First-principles data

At the HSE06-D3(BJ)//r2SCAN+rVV10 level, the reaction Cl* → Cl(g) (desorption of a radical) at a surface As adatom on otherwise clean InAs(111)B-2×2 (a neighbouring As bears nothing, 1.92 nm² cell) (remark: not checked against measurements) shows an energy change on desorption of 1.55 eV.
At the DFT-r2SCAN level, an In atom (bonded to 6 O; 3.91 Å from the defect) at an O vacancy (charge +2; the missing O was bonded to 1 In and 2 Ga; nearest metals Ga at 2.1 Å, Ga at 2.2 Å, In at 2.8 Å, In at 3.4 Å and In at 3.5 Å) in amorphous In-Ga-Zn-O (In:Ga:Zn = 3:1:1) (remark: not checked against measurements; a learned potential made the glass; without the cell's charged background, about 0.2 eV higher per unit of positive charge; with the core hole its sign may differ) shows a ΔE_B(In 1s, initial state) with respect to the pristine-film In average of -0.04 eV and an In 1s BE shift (initial state only, same atom, defective minus pristine) of 0.16 eV.
At the DD-PBE0 on HSE06 geometries level, the F_N-Fe_Ga associate in hexagonal GaN (charge +2, spin 5/2, about Cs symmetry, nucleus: Ga with 4 N at 1.93 to 1.96 Å, 3.2 Å from the atom with the most spin, mean of 2 alike, the higher in isotropic coupling's size of 2 such) shows a ⁶⁹Ga quadrupole coupling constant of -7.49 MHz and a local spin population from Voronoi analysis of 0.013 electrons.
According to r2SCAN-D4/SMD//B3LYP-D4, Si–N bond cleavage by aqueous HF2⁻ in the silicon nitride cluster model SiF3-NHSiH3 (2 further explicit waters, etchant at 1 mol/L, an alternative to the lowest path found, associative path) (remark: this method missed its lab check; ωB97M-V's Si-N barriers are far below those from measured etch rates) has a free energy of activation ΔG_act (25 °C, max. rise from reactants or any prior minimum) of 31.3 kJ mol⁻¹.
At the LDA on r2SCAN+rVV10 geometries level, an m-ZrO2 (-111) slab in vacuum (P21/c, 6 cation layers) (bare, doped with 1 Y for Zr and 1 interstitial H per 44 Å² cell, dopants in the outermost cation layer) (remark: the same calculation in r2SCAN+rVV10 missed its lab check) shows a segregation energy ΔE_seg (zero for Y at the film centre, negative = more stable) of -1.448 eV per Y.
At the PBE0-D3(BJ)/SMD//B3LYP-D4 with no outer waters level, the aqueous equilibrium [Ce(H2O)8]³⁺ + C2O4²⁻ ⇌ [Ce(C2O4)(H2O)7]⁺ + H2O (ligand, in any protonation state: oxalate) (remark: the same calculation in ωB97M-V/SMD missed its lab check; the method's mean absolute error on like measurements is 10.0 log units) shows a log₁₀ K_bind (25 °C) of 13.0.
According to DFT-r2SCAN, AlN (hexagonal, P63mc) with 2.78% Si occupancy on the Al site (1.3×10²¹ cm⁻³) (periodic array of neutral dopants, at the undoped r2SCAN lattice, site symmetry m, no spin-orbit coupling) (remark: not checked against measurements; another form is close in energy, and other methods may prefer it) has a M_tot per dopant of 1 Bohr magnetons, a Si magnetic moment of 0.10 Bohr magnetons and a magnetic moment on the neighbours of Si of 0.14 Bohr magnetons.
According to DFT-r2SCAN, cubic AlAs (No. 216) (under a constant hydrostatic pressure of 4 GPa, in tension along [111], other stresses relaxed, stress and strain counted from the hydrostatic state) has a ΔH at tensile strain ε = 1% of 1.0 meV per atom, a ΔH at tensile strain ε = 2.5% of 6.3 meV per atom, a ΔH at tensile strain ε = 5% of 24.9 meV per atom, a ΔH at tensile strain ε = 7.5% of 54.9 meV per atom, a ΔH at tensile strain ε = 10% of 95.4 meV per atom and a ΔH at tensile strain ε = 12.5% of 144.8 meV per atom.
At the optB88-vdW//rev-vdW-DF2 level, BH2 on F-precovered Ir(211) (12.8 F/nm²) (1.09 nm² cell) (remark: the same calculation in rev-vdW-DF2 missed its lab check on clean surfaces; a bond is so stretched that an adsorbate may be little more than its pieces; the layer rearranges into a higher form than its reference, and a lower one may exist) shows a ΔE_form (ref. BH3(g) and H2(g)) of -1.64 eV.
According to r2SCAN with half a core hole, an O atom (neighbours Ga at 1.80 Å (which has 4 O), Ga at 1.86 Å (4 O), Zn at 1.99 Å (4 O)) in amorphous GaZnO_x (Ga/Zn = 5/1) (defect-free, quenched sample 3, 1 eV broadening, energy scale calibrated to ZnO's measured peak) (remark: not checked against measurements; a learned potential made the glass) has an oxygen K-shell absorption cross-section σ at the spectrum's only peak of 1.05 Mb.
At the r2SCAN+rVV10 level, the reaction O-GaEt2* + H2O2 → O-GaEt(OEt)* + H2O (oxidant's insertion; following O-H* + GaEt3 → O-GaEt2* + C2H6; the grafted Ga is bonded to one O and one OH of the surface) on α-cristobalite SiO2(101) with 4.9 single silanols per nm² (1.63 nm² cell) (remark: the saddle covers only a later part of the step) shows a zero-point correction to the activation barrier (from the start of the path) of -0.14 eV and a zero-point vibrational energy (ZPVE) correction to the transition state energy with respect to the isolated reactants of 0.01 eV.
At the r2SCAN+rVV10 level, RP-phase Sr5Ti4O13 with 1 Zr_Ti per 2 f.u. (stress-free, space group C2, the ideal Ruddlesden-Popper cell's axes a ≤ b) (remark: not checked against measurements) shows a unit cell parameter a of 3.909 Å, a b-axis length of 3.909 Å, a lattice constant c of 36.216 Å, a V per formula unit of 276.73 Å3 and a mean metal–anion–metal bridging angle between octahedra of 173.9 °.
At the optB88-vdW//rev-vdW-DF2 level, SiH3 adsorbed on Si-terminated tetragonal MoSi2(112) precovered with 6.5 I per nm² (1.24 nm² cell) (remark: the same calculation in rev-vdW-DF2 missed its lab check on clean surfaces; the surface itself rearranges; the layer has a lower arrangement that the search missed) shows a ΔE_form (ref. SiH4(g) and H2(g)) of 0.21 eV and a ΔE_ads relative to the clean surface (positive = weaker adsorption) of 1.02 eV.
At the DFT-HSE06 level, Pt on Si's site next to interstitial C in diamond cubic Si (Fd-3m) (net spin 0 μB at charge 0 and 1 μB at charge -1, in a metastable form at charge -1) (remark: the same atoms are lower as another defect; the spin is unsure; such values missed their lab check) shows an emission FWHM at 0 K for electron capture in charge state 0 of 0.09 eV and a spectral width of the emission at T = 0 K (h⁺ capture, initial q = -1) of 0.09 eV.
At the DFT-r2SCAN level, the Si_As-Li_i associate in cubic GaAs (charge 0) (remark: such values missed their lab check; one k-point can split like atoms by about 0.3 eV) shows an initial-state As 3d BE shift vs. the perfect crystal (avg. of 3 atoms, 3.2 Å from defect center) of 0.08 eV, an initial-state chemical shift of the arsenic 3d binding energy for one atom 4.2 Å from the centre of the defect, referenced to the perfect lattice of -0.05 eV and an initial-state As 3d BE shift vs. the perfect crystal (avg. of 3 atoms, 5.0 Å from defect center) of -0.08 eV.
According to rev-vdW-DF2, the reaction TaH3(NH3)Cp2* → TaH3Cp2* + NH3* on N-terminated ε-TaN(10-11) (remark: this method missed its lab check; an adsorbate's ring lies on the surface, and has nearly left its metal) has an activation energy (E_a) relative to the adsorbed reactant state of 0.64 eV.
At the DFT-r2SCAN level, an H atom (of a hydroxyl; nearest O at 0.985 and 1.76 Å; its O has Ga at 1.87 Å (which has 4 O), Zn at 2.10 Å (5 O)) at interstitial H (charge +1; as a hydroxyl; nearest metals Ga at 2.4 Å, Ga at 2.8 Å, Ga at 2.8 Å, Zn at 2.8 Å and Ga at 2.9 Å) in amorphous In-Ga-Zn-O (In:Ga:Zn = 1:2:1) (remark: such values missed their lab check, which had only other elements; a learned potential made the glass; includes a lasting rearrangement of the glass) shows a ²H quadrupolar coupling constant (C_Q) of 0.231 MHz and an electric field gradient asymmetry parameter of 0.06.
At the optB88-vdW//rev-vdW-DF2 level, CO2 on O-precovered Ru(10-15) (14.8 O/nm²) (1.35 nm² cell) (remark: the same calculation in rev-vdW-DF2 missed its lab check on clean surfaces; the search may have missed a lower arrangement of the layer; it binds differently on the clean surface) shows a ΔE_ads relative to the clean surface (positive = weaker adsorption) of 0.83 eV.
According to DFT-r2SCAN, a free-standing (110) nanofilm (thickness 1.14 nm) of tetragonal WSi2 (No. 139) (5 atomic layers, with 5.6 Cl atoms/nm² adsorbed in an ordered layer on the top face) has a DOS at E_F per conductor atom of 0.506 states/(eV atom).
According to transition-state theory with Eckart tunneling on PBE0-D3(BJ)//ωB97X-D3(BJ), the gas-phase proton-transfer reaction Ru(OH)F4 + H2O → Ru(OH)2F3 + HF (remark: the same calculation in ωB97M-V missed its lab check on rates; needs a change of spin, so may be far slower; overstated, as the saddle lies below the reactants) has a base-10 logarithm of the bimolecular rate constant in cm³/(molecule·s) at 100 °C for the quartet pathway in the high-pressure limit of -9.3, a base-10 logarithm of the bimolecular rate constant in cm³/(molecule·s) at 200 °C for the quartet pathway in the high-pressure limit of -9.5, a base-10 logarithm of the bimolecular rate constant in cm³/(molecule·s) at 300 °C for the quartet pathway in the high-pressure limit of -10.0 and a base-10 logarithm of the bimolecular rate constant in cm³/(molecule·s) at 400 °C for the quartet pathway in the high-pressure limit of -10.5.
At the DFT-r2SCAN level, a Ga atom (bonded to 5 O; to 4 O without the defect; 3.71 Å from the defect) at an O vacancy with one H 2.4 Å away (charge -1; as H on metal; the missing O was bonded to 1 In and 2 Ga; the metals nearest to the vacant site are Ga at 1.3 Å, In at 1.9 Å, Ga at 2.2 Å, Ga at 3.6 Å and In at 3.6 Å) in amorphous InGaO_x (In/Ga = 1/1) (remark: not checked against measurements; a learned potential made the glass; metals trap two of the electrons, and in HSE06 such forms are almost never as stable as charge +1; without the cell's charged background, about 0.2 eV higher per unit of positive charge; with the core hole its sign may differ) shows a ΔE_B(Ga 1s, initial state) with respect to the pristine-film Ga average of -0.14 eV and a Ga 1s BE shift (initial state only, same atom, defective minus pristine) of -0.36 eV.
According to HSE06+rVV10 on r2SCAN+rVV10 geometries, one Zr atom on a substrate-free InSe single layer with an isolated Se vacancy in the uppermost Se plane (where it lands from above, in a periodic sheet of 63 atoms) has an E_HOMO vs. vacuum level on the side with the atom of -5.40 eV and a LUMO level, with the atom-side vacuum level as zero of -3.87 eV.
At the ωB97M-V//ωB97X-D3(BJ) level, the gas-phase protolysis Pt(CH3)3Cp + HI → Pt(CH3)2CpI + CH4 (remark: this method missed its lab check on transition metals' reaction enthalpies) shows a ΔH of reaction at 298 K of -114.3 kJ mol⁻¹, a ΔG_rxn (100 °C, 1 bar) of -105.9 kJ mol⁻¹, a ΔG_rxn (200 °C, 1 bar) of -103.7 kJ mol⁻¹, a ΔG_rxn (300 °C, 1 bar) of -101.5 kJ mol⁻¹ and a ΔG_rxn (400 °C, 1 bar) of -99.2 kJ mol⁻¹.
At the rev-vdW-DF2//r2SCAN+rVV10 level, the removal of one surface atom as H2O(g) on initially bare a-InGaZnO4 with 3.4 HF adsorbed per nm² (1.16 nm² cell) (remark: not checked against measurements; a rebuilt layer, which a real surface needn't reach; an upper bound; one patch of a glass that a learned potential made) shows an energy required for removal at the least strongly held site found, any ligands being taken from the surface of 2.03 eV.
At the r2SCAN ΔSCF on r2SCAN+rVV10 geometries level, an O atom (bonded to 2 H, and to W of the surface) of intact adsorbed H2O on bare W(110) (coverage 0.88 per nm²) (remark: its lab check passed, but had no case like this) shows an O 1s core-level binding energy relative to E_F (calibrated against one experimental peak) of 533.73 eV.
At the r2SCAN+rVV10 level, the band of the rock of CH3 bonded to Si (mixed with the antisymmetric Si-C stretch of CH3 bonded to Si; bend of OH bonded to two Hf; the 2nd highest in wavenumber of 3 such; 2 modes per cell) at the reacting site after the step O-H* + SiMe3(NMe2) → O-SiMe3* + HNMe2 on amorphous HfO2 with a surface OH density of 6.7 nm⁻² (1.2 nm² cell) (remark: not checked against measurements; one small patch, and a learned potential made the glass; the product may have lower forms) shows a surface-normal component of the infrared intensity per cell of 3.9 km/mol.
According to DFT-r2SCAN, Co at the Ir/β-Si3N4 coincidence phase boundary, (111) plane of Ir against (0001) plane of β-Si3N4 (substituting on the most open Ir site, one solute atom per 1.60 nm², matched at 25:3 surface cells, rotated by 30°, Si3N4 strained by 3.2% and 3.2%) (remark: not checked against measurements; an idealized interface, with no sites tried inside the Si3N4) has a segregation energy relative to a substitutional site in bulk Ir (negative = favorable segregation) of -0.37 eV.
According to transition-state theory with Eckart tunneling on PBE0-D3(BJ)//ωB97X-D3(BJ), the gas-phase proton-transfer reaction Rh(NH2)F5 + NH3 → Rh(NH2)2F4 + HF (remark: the same calculation in ωB97M-V missed its lab check on rates; spin-contaminated; needs a change of spin, so may be far slower; another path, which needs no crossing of spins, may set the rate; overstated, as the saddle lies below the reactants) has a base-10 logarithm of the bimolecular rate constant in cm³/(molecule·s) at 100 °C for the quartet pathway in the high-pressure limit of -11.3, a base-10 logarithm of the bimolecular rate constant in cm³/(molecule·s) at 200 °C for the quartet pathway in the high-pressure limit of -11.5, a base-10 logarithm of the bimolecular rate constant in cm³/(molecule·s) at 300 °C for the quartet pathway in the high-pressure limit of -11.6 and a base-10 logarithm of the bimolecular rate constant in cm³/(molecule·s) at 400 °C for the quartet pathway in the high-pressure limit of -11.6.
According to RPBE-D3//r2SCAN+rVV10, HCOOH on hydroxylated wurtzite ZnO(0001) (5.6 bridging OH/nm²) (coverage 0.92 per nm², intact) (remark: not checked against measurements; the slab has an unscreened polarization field; at best metastable, as a reacted form is lower in r2SCAN+rVV10; a bond of the surface opens) has an E_slab+ads − E_slab − E_ads,free of -1.14 eV.
According to DFT-HSE06, an O vacancy with added H near the interface of amorphous SiO2 on amorphous InGaZnO4 (1.5 Å into the amorphous SiO2 from interface 2) (remark: one site in one model; shallow levels aren't counted; the passivant doesn't stay bonded at the defect; includes a wider rearrangement of the stack) has an equilibrium charge state over the entire bandgap of amorphous InGaZnO4 of 3 e.
At the harmonic transition-state theory on rev-vdW-DF2 level, the surface reaction Hf(HBr)(NH)Br_ads → Hf(NH)Br_ads + HBr_ads at the Hf/N-terminated (100) surface of HfN (remark: this method missed its lab check on barriers; freeing the products takes more than this barrier; a reactant or product has no intact minimum; further bonds break past the saddle) shows a log10 k_fwd (s⁻¹) at 200 °C of 10.9, a log10 k_fwd (s⁻¹) at 300 °C of 11.1 and a log10 k_fwd (s⁻¹) at 400 °C of 11.3.
According to r2SCAN + T-matrix, the Pt_Al defect in w-AlN (charge -3, Pt relaxed off the site) (remark: not checked against measurements; the defect's scattering is probably a little low; a charged defect's resonance can depend on the cell's size) has a lowest resonant phonon-scattering frequency, sharp or broad, from the scattering phase shifts of 1.9 THz.